Calculated properties

We ran HSE06 hybrid DFT on Bi2ZnSr6 (P-62m) (remark: doubtful: it includes the strain energy of another functional's geometry) and found that its formation energy is -0.59 eV per atom.

We ran r2SCAN+rVV10 on NiCo5 (P-62m) and found that its formation energy is -0.02 eV per atom.

We ran PET-OMat-S (machine-learned potential) on BaSrCdPBi (Cmc21) and found that its formation energy is -0.82 eV per atom.

As measured, SiO2 (alpha quartz, P3121) has a formation enthalpy of -910.94 kJ/mol. We ran DFT (PBEsol) on SiO2 (P21/c) and found that its formation energy is -2.84 eV per atom.